Computed values

Q: What does DFT-PBEsol give for InCu₂AgCo₂ (No. 187)?
A: The E_form is 0.31 eV atom⁻¹.

Q: What does HSE06+D3(BJ) give for TaNb5C3Se6 (Cm)?
A: The E_form is -0.94 eV atom⁻¹.

Q: What does SOGGA11 give for Cu₇Ni₃ (No. 12) (remark: doubtful: it includes the strain energy of another functional's geometry)?
A: The E_form is 0.09 eV atom⁻¹.

Task: estimate the OFR2 result for HgSbP (No. 160) (remark: doubtful: it relaxed to a cell whose proportions differ from the given one's by over 8%).
Answer: E_form 0.12 eV atom⁻¹

Task: estimate the hybrid DFT (HSE06) result for Hf4AuCu2Ga (R-3m).
Answer: E_form -0.24 eV atom⁻¹

Task: estimate the DFT-PBEsol result for ordered CdS₀.₂Se₀.₈ (No. 87).
Answer: E_form -0.48 eV atom⁻¹

Task: estimate the DFT (LDA) result for AlAuS₂ (No. 122) (remark: doubtful: it includes the strain energy of another functional's geometry).
Answer: E_form -0.69 eV atom⁻¹

Task: estimate the rev-vdW-DF2 result for InSb₄S₇ (No. 164).
Answer: E_form -0.37 eV atom⁻¹

Q: What does AM05 give for Al₂CoRu₂Nb (No. 51)?
A: The E_form is -0.49 eV atom⁻¹.

Task: estimate the AM05 result for ordered KAl₀.₅Ga₀.₅Se₂ (No. 1) (remark: doubtful: it includes the strain energy of another functional's geometry).
Answer: E_form -1.08 eV atom⁻¹

Task: estimate the MACE-MPA-0 (machine-learned potential) result for Lu₂O₃ (No. 63).
Answer: E_form -3.72 eV atom⁻¹
Experiment gives Lu2O3 (Ia-3) a formation enthalpy of -3.9 eV/atom.

Q: What does r²SCAN+rVV10 give for Ag₅Pt₃ (No. 65) (remark: doubtful: it includes the strain energy of another functional's geometry)?
A: The E_form is 0.00 eV atom⁻¹.

Q: What does DFT (r2SCAN) give for AlCu₄Rh₂ (No. 12) (remark: doubtful: it includes the strain energy of another functional's geometry)?
A: The E_form is -0.23 eV atom⁻¹.

Task: estimate the DFT (LDA) result for Cd₅OS₄ (No. 119).
Answer: E_form -0.80 eV atom⁻¹

Task: estimate the DFT-PBEsol result for MgCr5O8 (F-43m).
Answer: E_form -2.02 eV atom⁻¹

Q: What does DFT-PBEsol give for RuTiCN (No. 160)?
A: The E_form is -0.47 eV atom⁻¹.

Q: What does MACE-MPA-0 (machine-learned potential) give for Hg₃BeS₄ (No. 215)?
A: The E_form is -0.32 eV atom⁻¹.

Q: What does DFT (r2SCAN) give for Cr₅Mn₃ (No. 229)?
A: The E_form is 0.36 eV atom⁻¹.

Q: What does MS-PBEl give for Tc₂Ba₆N₆O (No. 148) (remark: doubtful: it includes the strain energy of another functional's geometry)?
A: The E_form is -0.83 eV atom⁻¹.

Task: estimate the DFT-PBEsol result for Co₃Hf₂Y (No. 123).
Answer: E_form -0.34 eV atom⁻¹

Q: What does DFT (r2SCAN) give for Al₅CoCu₄ (No. 123) (remark: doubtful: it includes the strain energy of another functional's geometry)?
A: The E_form is -0.29 eV atom⁻¹.

Q: What does vdW-DF-cx give for ZnPt₃La₄ (No. 25) (remark: doubtful: it includes the strain energy of another functional's geometry)?
A: The E_form is -0.88 eV atom⁻¹.

Q: What does PET-OMat-S (machine-learned potential) give for Nb₂AuCuAg₄Te₈ (No. 119)?
A: The E_form is -0.28 eV atom⁻¹.

Task: estimate the r²SCAN+D3(BJ) result for C₁₀H₈As₃O₆V (No. 5).
Answer: E_form -0.23 eV atom⁻¹